Computed values

K<sub>2</sub>FeRuS<sub>6</sub> (space group R3m, rhombohedral) by r2SCAN-L → energy of mixing from KRuS3 and KFeS3 in the R-3m structure 0.704 meV/atom